- a-Ga-Zn-O (cation ratio Ga:Zn = 1:2), Zn atom (bonded to 4 O; 3.53 Å from the defect) at an O vacancy (charge +2; the missing O was bonded to 1 Ga and 2 Zn; nearest metals Zn at 1.7 Å, Ga at 2.6 Å, Zn at 3.1 Å, Zn at 3.2 Å and Ga at 3.3 Å): LAK on r2SCAN geometries (remark: such values missed their lab check; a learned potential made the glass) quadrupole coupling C_Q of ⁶⁷Zn 27.3 MHz